First-principles data

According to HSE06 on r²SCAN geometries, an O atom (bonded to 2 In and 1 Ga; 2.10 Å from the defect) at interstitial H (charge -1; as a hydroxyl; nearest metals Ga at 2.7 Å, In at 2.8 Å, In at 2.8 Å, Zn at 2.9 Å and In at 2.9 Å) in InGaZnO4 in the amorphous phase (remark: such values missed their lab check; a learned potential made the glass; it may ionize in a larger cell; metals trap two of the electrons, and in HSE06 such forms are almost never as stable as charge +1) has an electric quadrupole coupling constant C_Q of the O-17 nucleus of 5.15 MHz.